compound	symmetry	system	theory	result
MnWTa₂	Pmma	-	LDA	density of states within about 0.2 eV of the Fermi energy 0.557 states/eV per atom
(0001) Co₉NbTa₂ surface	R3̄m	18.5 Å thick film	PBEsol	work function Φ 4.98 eV
(010) Al₂CuNi₂Ti surface	Amm2	4.2 Å thick film	r²SCAN+rVV10	work function Φ 4.71 eV
(112̄0) OsKF₆ surface	R3̄	11.3 Å thick film	optPBE-vdW	magnetization M 0.38 μB per atom